r2SCAN, for one domain at 0 K run on lithium metaantimonate (No. 161) finished: absolute c-axis piezoelectric strain coefficient d33 = 0.5 pC/N
r2SCAN+rVV10 run on In₄Ge₃Se₅I₂ (No. 156) finished: net magnetization = 0.00 Bohr magnetons per atom
DFT-HSE06 run on Th₂O₂NF (No. 160) finished: E_f = -3.48 eV/atom
PBEsol, Reuss's bound at 300 K run on Ti2MoSn (Cmcm) finished: Reuss-averaged bulk modulus at 300 K (PBEsol) = 147 GPa
DFT-r2SCAN run on Mg(HCO₂)₂ (No. 14) finished: E_f = -1.42 eV/atom
r2SCAN+D4 run on BiCl3 (Pnma) finished: electron DOS mass = 2.07 m0, minimum interband spacing to the next-higher band over near-edge electron states = 0.00 eV, electron effective mass in the lightest direction = 0.56 m0, heaviest principal electron mass = 1.44 m0, energy of the next band above the CBM at the same k-point, relative to the CBM = 0.13 eV, m*_DOS,h = 5.31 m0
r2SCAN+rVV10 run on AcKSiTe₄ (No. 4) finished: effective mass of electrons = 0.71 m0
HSE06, on the structure from r2SCAN run on ZrTi2O6 (I-42d) finished: high-frequency dielectric constant (HSE06) = 5.22